Simulation summary

HISS predicts that hydrogen interstitial (H_i) in a-In-Ga-Zn-O with In:Ga:Zn = 5:1:6 (162-atom sample no. 6, Fermi level at the conduction band minimum, against ½H2) (remark: a learned potential made the glass; the activation energy is too high, to judge by measurements) has an E_f + Em (lowest formation energy, long-range migration barrier), q = +1 of 0.31 eV.
r2SCAN predicts that an In atom (neighbours O at 2.10, 2.15, 2.18, 2.18, 2.25 and 2.39 Å; nearest metal Ga at 3.07 Å; 4.1 Å from the defect) at an O vacancy with one H 6.0 Å away (charge 0; as H on metal; the missing O was bonded to 1 In and 2 Ga; the metals nearest to the vacant site are In at 2.0 Å, Zn at 2.2 Å, Ga at 2.5 Å, Ga at 3.0 Å and In at 3.1 Å) in amorphous indium gallium zinc oxide with an atomic ratio of In:Ga:Zn = 2:3:1 (remark: not checked against measurements; a learned potential made the glass; this method's Ga and In couplings were 30 to 70% too small in two measured radicals; the isotropic part lacks core polarization; this form is never the stable one in HSE06) has an isotropic hyperfine parameter a for In-115 of 247 MHz, a principal hyperfine parameter Aii of ¹¹⁵In (smallest in magnitude) of 242 MHz, a middle eigenvalue of the In-115 hyperfine matrix (ordered by magnitude) of 243 MHz and an A_max(¹¹⁵In) (hyperfine principal value of largest magnitude) of 257 MHz.
r2SCAN predicts that an H atom (neighbours Zn at 1.67 Å (which has 3 O), In at 2.04 Å (5 O), In at 2.40 Å (5 O); nearest O at 2.69 and 2.75 Å) at an O vacancy holding one H (charge +1; as H on metal; the missing O was bonded to 2 In and 2 Zn; nearest metals Zn at 1.7 Å, In at 2.2 Å, In at 2.5 Å, Zn at 2.7 Å and Ga at 3.2 Å) in amorphous indium gallium zinc oxide with an atomic ratio of In:Ga:Zn = 1:1:2 (remark: such values missed their lab check, which had only other elements; a learned potential made the glass) has a ²H NMR quadrupolar coupling parameter C_Q of 0.043 MHz and an asymmetry parameter of the nuclear quadrupole interaction of 0.23.
PBEsol predicts that diffusion of the pair of substitutional S and a vacancy on Si sites along the coincidence interface of Si-terminated CoSi2(111) with β-Si3N4(0001) (matched at 4:1 surface cells, rotated by 0°, Si3N4 strained by -1.2% and -1.2%) (remark: the same calculation in r2SCAN missed its lab check; an idealized interface; depends on the coverage, as the cell is narrow) has an energy barrier to migration along [-101] of 1.98 eV, an energy barrier to migration along [1-21] of 1.98 eV, an excess migration barrier over bulk for the easiest direction of 0.12 eV and a migration barrier in the easiest direction minus the bulk's, plus the segregation energy of -0.53 eV.
LAK + Boltzmann transport with a constant relaxation time gives VP2 (space group C2/m, no. 12) (r2SCAN structure, axes b < c < a) (remark: the same calculation in r2SCAN missed its lab check on Hall coefficients for a constant mean free path; a component's sign depends on the scattering that is assumed) a directionally averaged low-field Hall coefficient R0 at T = 295 K of -62.0 ×10⁻¹⁰ m³/C.
r2SCAN on r2SCAN+rVV10 geometries gives the reaction Si-O + H2S → Si-SH + H-O of one molecule with one Si-O bond in organosilicate glass (SiCOH) with 25% of its bridges as Si-CH2-Si (Si32C16O48H32 model) (at one 1.63 Å bond picked for a low transition state, with the attacked Si bonded to 3 O and 1 C, and the leaving O to 2 Si at an angle of 138° to the bond) (remark: the same calculation in r2SCAN+rVV10 missed its lab check on reaction energies; the glass is a bond-switching model) an energy of the product minus that of the free molecule plus the empty glass of 1.29 eV.
HSE06 predicts that In replacing Hf near the interface of an amorphous HfO2 layer on amorphous In3GaZn2O8 (5.6 Å into the amorphous HfO2 from interface 2, at a site bonded to 6 O) (remark: one site in one model; this method missed its lab check) has an a_iso (17O, atom with the most spin, q = 0) of -49.8 MHz.
rev-vdW-DF2 predicts that the band of the symmetric Rh-F stretch of F bonded to three Rh (one mode per cell) at the reacting site before the step F* + BF2* → BF3 (earlier: BF3 dissociates at its bond to F) on clean Rh(111) surface (1.0 nm² cell) (remark: such values missed their lab check in r2SCAN+rVV10) has a harmonic vibrational frequency of 352 cm⁻¹.
HSE06 on r2SCAN geometries gives an O atom (bonded to 4 In; 3.46 Å from the defect) at an O vacancy holding two H (charge +2; as one H on metal and a hydroxyl; the missing O was bonded to 2 In and 1 Zn; nearest metals Zn at 1.8 Å, In at 2.2 Å, In at 2.5 Å, In at 3.4 Å and In at 3.4 Å) in amorphous In-Zn oxide (In:Zn = 5:1) (remark: such values missed their lab check; a learned potential made the glass) a NQCC C_Q for ¹⁷O of -1.69 MHz.
r2SCAN+rVV10 predicts that a Mo atom (in ClMoO2; bonded to 2 O and Cl, and to N and O of the surface) of the adsorbed product of the step N-H* + MoO2Cl2 → N-MoO2Cl* + HCl on aminated monoclinic HfO2(001) with 3.8 × 10¹⁴ cm⁻² bridging NH2 and 3.8 × 10¹⁴ cm⁻² bridging OH (coverage 0.95 per nm²) (remark: the surface is metastable, as it has a lower form; the product may have lower forms) has a shortest Mo–O bond of 1.68 angstrom, a largest bond length d(Mo–O) of 1.77 angstrom, a r(Mo-Cl) of 2.31 angstrom, an adsorbate–substrate bond distance d(Mo–N) of 1.96 angstrom, an adsorbate–substrate bond distance d(Mo–O) of 2.12 angstrom and a vertical distance above the highest heavy atom of the adsorbate-free surface of 1.2 angstrom.
r2SCAN+rVV10 gives the removal of one surface atom as GaBr3(g) on GaN(10-10) (initially clean) + 9.1 HBr(ads) per nm² (0.99 nm² cell) (remark: not checked against measurements; a rebuilt layer, which a real surface needn't reach; an upper bound) a ΔE_removal at the most favorable site found, with any ligands drawn from the surface of 0.69 eV.
LDA predicts that polar orthorhombic Hf0.5Zr0.5O2 whose cation sites are 6.25% La and 6.25% Y, with 3.12% of the O sites vacant to compensate (stress-free, one quasi-random Hf14Zr14La2Y2O62 cell) has an average clamped static dielectric constant of 24.7, an ε11^S (static, a = long axis) of 21.5, an εb at fixed strain (static) of 25.5 and an εc at fixed strain (static, polar axis) of 27.2.
r2SCAN gives a Ga atom (bonded to 4 O; to 5 O without the defect; 2.29 Å from the defect) at an O vacancy (charge 0; the missing O was bonded to 3 In and 1 Ga; nearest metals In at 2.0 Å, In at 2.1 Å, In at 2.1 Å, Ga at 2.3 Å and Ga at 4.0 Å) in amorphous indium-gallium oxide (2:1 In:Ga) (remark: not checked against measurements; a learned potential made the glass; it may ionize in a larger cell; with the core hole its sign may differ) a Ga 1s XPS binding energy shift (initial-state approximation) referenced to the mean of all Ga sites in the defect-free film of 0.07 eV and an initial-state gallium 1s core-electron binding energy minus that of the same atom without the defect of -0.01 eV.
PBEsol gives layered hexagonal BeO doped with 16.7 cat% Mg, held flat (stress-free, one quasi-random Be40Mg8O48 cell) (remark: not checked against measurements) an a lattice parameter of 2.823 angstrom and a cell length c of 4.720 angstrom.
rev-vdW-DF2//r2SCAN+rVV10 predicts that the reaction Ta-O-H* + SiCl4 → Ta-O-SiCl3* + HCl (next cycle's ligand exchange; following O-H* + TaCl5 → O-TaCl4* + HCl and then O-TaCl4* + H2O → O-TaCl3(OH)* + HCl and then O-TaCl3(OH)* + H2O → O-TaCl2(OH)2* + HCl and then O-TaCl2(OH)2* + H2O → O-TaCl(OH)3* + HCl and then O-TaCl(OH)3* + H2O → O-Ta(OH)4* + HCl; the grafted Ta is bonded to one O and one OH of the surface) on OH-terminated α-cristobalite SiO2(101) with 4.9 OH nm⁻² as single silanols (1.63 nm² cell) (remark: not checked against measurements) has an adsorption energy prior to reaction (negative values indicate binding) of -0.50 eV, an energy of the separated products relative to the separated reactants of -0.35 eV, a reaction energy ΔE at the best site sampled, with reactants and products at infinite separation of -0.62 eV, a reaction energy from isolated reactants to adsorbed products (before desorption) of -0.66 eV and a volatile by-product desorption energy of 0.31 eV.
rev-vdW-DF2 gives H adsorbed on Ru(10-10) (the most weakly bound atom of an adsorbed layer of 14.4 H atoms/nm² (10 per cell), with the others left on the surface, most stable site) a largest shift in a host atom's position caused by all hydrogen atoms in the cell of 0.11 angstrom and an E_strain of the host lattice (whole cell, due to all H atoms) of 0.24 eV.
r2SCAN on r2SCAN+rVV10 geometries gives reacted SiF4 (split into F3Si (on O) and F (on In)) on bixbyite In2O3 exposing an adsorbate-free (111) plane (coverage 0.56 per nm²) (remark: other products may be lower) an adsorbate-induced vacuum level shift relative to the adsorbate-free surface of 0.29 eV.
HSE06 predicts that substitutional Ag on the Zn site complexed with substitutional In on the Zn site in B4 ZnO (charge +1, spin 1/2, about C1 symmetry, nucleus: Zn with 4 O at 1.95 to 1.99 Å, 3.05 Å from the atom with the most spin) has a site spin magnetisation (Voronoi-cell integration) of 0.005 electrons, a site-projected net spin of s character (PAW sphere) of -0.002 electrons, a p-orbital spin population in the atom's PAW sphere of -0.001 electrons and a d-projected spin magnetization within the atom's PAW sphere of 0.006 electrons.
G0W0@ωB97X-D3(BJ)//ωB97X-D3(BJ) predicts that gaseous GaMe2(SiMe3) (name: dimethyl(trimethylsilyl)gallium) (remark: not checked against measurements) has an EB of occupied level 14 (numbered from the HOMO, degenerate levels grouped) of 25.2 eV.
HSE06 gives substitutional Hf on the La site complexed with substitutional Hf on the La site in hexagonal La2O3 (space group P-3m1, no. 164) (charge -1, spin 1/2, about C1 symmetry, nucleus: La with 7 O at 2.35 to 3.13 Å, 3.65 Å from the atom with the most spin) (remark: this charge is never the stable one; the cell is far too small for this state) a site spin magnetisation (Voronoi-cell integration) of 0.131 electrons, a site-projected net spin of s character (PAW sphere) of 0.002 electrons, a p-orbital spin population in the atom's PAW sphere of 0.005 electrons, a d-projected spin magnetization within the atom's PAW sphere of 0.050 electrons and a Nf↑ − Nf↓ in the atom's PAW sphere of 0.014 electrons.
PBEsol on HSE06 geometries gives Co in an interstitial position in corundum (Al2O3) (charge +1, spin 1, about S6 symmetry, nucleus: Al with 6 O at 1.84 to 1.97 Å, 3.68 Å from the atom with the most spin, mean of 6 alike) a site spin magnetisation (Voronoi-cell integration) of 0.002 electrons.
r2SCAN predicts that substitutional N on the C site complexed with the C vacancy in 4H-SiC (space group P63mc, no. 186) (on the hexagonal site of C and the quasi-cubic site of C, net spin 1 μB at charge 0 and 0 μB at charge -1) (remark: from an extrapolated curve; such barriers missed their lab check, and real ones can be far lower) has a classical activation energy for hole capture at charge -1, from the CC diagram of 1.61 eV.
DD-PBE0 on HSE06 geometries predicts that Tc on Zr's site in monoclinic ZrO2 (space group P21/c) (charge 0, spin 3/2, about C1 symmetry, nucleus: Zr with 7 O at 2.06 to 2.29 Å, 3.36 Å from the atom with the most spin) has a site spin magnetisation (Voronoi-cell integration) of 0.007 electrons.
optB86b-vdW on r2SCAN geometries gives solute Bi atoms in TiAl3 (space group I4/mmm, no. 139) (rich limits set by the pure elements or spontaneous vacancies, ignoring other compounds) (remark: the same calculation in r2SCAN missed its lab check; this route is in doubt) an equilibrium activation energy for diffusion by the Al vacancy mechanism, relative to its most stable site (Ti-rich limit) of 2.31 eV and a Q (V_Al mechanism, equilibrium, Al-rich, from the most stable site) of 2.85 eV.